Within BEEF-vdW, VMoS₃Se [Pm, no. 6] is found to have a DOS near E_F (about ±0.2 eV) of 0.528 states/eV per atom.
Within rev-vdW-DF2, AlBNP [C2/m, no. 12] is found to have an average electron effective mass of 0.57 m₀.